La8Se3O (Cm)
functional: LDA
remark: doubtful: it includes the strain energy of another functional's geometry
excess enthalpy over a mechanical mixture of P63mc La2O and P63mc La2Se: 33.33 meV atom⁻¹